Computed values

According to PBEsol, Cr2Tl (I4/mmm) (+3% biaxial strain in the (001) plane) has a length of lattice vector a of 3.123 Å, a cell parameter along the c axis of 9.183 Å, a theoretical density of 11.43 g/cm3, an average distance from each atom to its closest neighbor of 2.558 Å, a minimum distance from Cr to its nearest neighbors of 2.433 Å and a distance from chromium to the furthest atom in its first coordination sphere of 2.433 Å.